Simulation summary

r2SCAN+rVV10 gives one Na atom on free-standing single-layer 1H-MoS₂ with a lone substitutional Re on one Mo position (at the top of the penetration barrier) a shortest Na-Mo distance of 2.80 Å and a deformation energy of the sheet of 6.79 eV.